{"formula": "cubic Ag3La3Sb4", "sg": "I-43d, No. 220", "case": "elements: metals", "xc": "r²SCAN+rVV10", "remark": "another defect is cheaper", "minimum site-exchange energy of two unlike atoms [eV]": 4.20}
{"formula": "orthorhombic Al2GaSb3", "sg": "Pmn21, No. 31", "case": "(010) facet", "xc": "r²SCAN+rVV10", "valence band maximum below the vacuum level [eV]": 5.04}
{"formula": "2H-MoS2", "sg": "P63/mmc", "xc": "r²SCAN+rVV10", "elongation of the crystal's equilibrium form": 1, "flatness of the equilibrium crystal shape": 7.86, "percentage area of the main crystallographic form in the equilibrium habit [%]": 71, "⟨γ⟩_Wulff [J/m^2]": 0.48, "energy of formation of a 5 nm nanocrystal [eV per atom]": -0.864, "equilibrium crystal shape (ECS) sphericity Ψ": 0.51}
{"formula": "monoclinic BiLuNa2Te4", "sg": "P2/m, No. 10", "case": "(111) facet", "xc": "r²SCAN+rVV10", "specific surface energy [J/m^2]": 0.38}